Computed values

According to r2SCAN meta-GGA, silicon-site magnesium (Mg_Si) in β-silicon nitride (neutral, 2 unpaired electrons) has a displacement of Mg from the lattice site of 0.08 Å.
According to r2SCAN meta-GGA, a substitutional magnesium impurity (Mg_Ge) in α-germanium (charge -2) has a displacement of Mg from the lattice site of 0.00 Å.
According to r2SCAN meta-GGA, Mg on In's site in bixbyite In2O3 in Ia-3 (C2-symmetric In site, charge +1) has a displacement of Mg from the lattice site of 0.22 Å.
According to r2SCAN meta-GGA, germanium-site magnesium (Mg_Ge) in zinc-blende Ge0.5Si0.5 (ordered model, neutral, 2 unpaired electrons) (remark: rough, as its electronic state depends on the k-points) has a displacement of Mg from the lattice site of 0.00 Å.
According to r2SCAN meta-GGA, gallium-site magnesium (Mg_Ga) in α-gallium nitride (charge -1) has a displacement of Mg from the lattice site of 0.01 Å.